DFT results

Compound, Case, Theory, Remark, Result
decomposition of *CH3OH to *CH3 and *OH on CO-modified Ru(10-15) (CO coverage 8.9 nm⁻²), lateral cell area: 1.35 nm², rev-vdW-DF2, "not checked against measurements; the layer rearranges into a higher form than its reference, and a lower one may exist; the search may have missed a lower arrangement of the layer", ΔEr (each adsorbed species calculated separately) -0.51 eV
hydroxylated alpha-Al2O3 (0001) surface with 15.3 bridging OH groups per square nanometre, "reaction O-H* + Mn(iPr-amd)2 → O-Mn(iPr-amd)* + HiPr-amd (first ligand exchange; iPr-amd = N,N'-diisopropylacetamidinato), lateral cell area of 1.37 nm²", rev-vdW-DF2//r2SCAN+rVV10, not checked against measurements, "net reaction energy including product desorption, from separated reactants to separated products -0.19 eV; reaction energy from separated reactants to separated products, best site found -0.55 eV; E_rxn with the gaseous product still adsorbed, relative to the separated reactants -0.78 eV; E_des of the gaseous product 0.59 eV"